Task: estimate the SevenNet-l3i5+D3(BJ) (machine-learned potential) result for the (11-20) facet of alumina (Al2O3) in R-3 (7.2 Å thin film).
Answer: surface energy per unit area 2.03 J m⁻²
In experiments on Al2O3 (phase not stated), the mean surface energy is 0.905 J/m² (face).

Q: What does DFT (PBE) give for the (10-10) surface of NbReSi in P-62m (6.0 Å film)?
A: The surface energy per unit area is 2.70 J m⁻².